crystal & system & theory & remark & result \\
\hline
hexafluorobutadiene adsorbed on bare Mo(110) & coverage 0.89 per nm², intact & r²SCAN+rVV10 & at best metastable, as a reacted form is lower in r2SCAN+rVV10 & shortest bond from adsorbate C to surface Mo 2.13 Å; shortest bond from adsorbate F to surface Mo 2.28 Å; largest change in C-F bond length on adsorption 0.195 Å; largest change in C-C bond length on adsorption 0.186 Å \\
Mo/N-terminated β-Mo$_2$N(001) with adsorbed C$_2$H$_4$ & - & rev-vdW-DF2 & - & shortest bond from adsorbate C to surface Mo 2.27 Å; shortest bond from adsorbate H to surface Mo 2.14 Å; longest C-H bond length within the adsorbate 1.14 Å; C-C bond length within the adsorbate 1.48 Å \\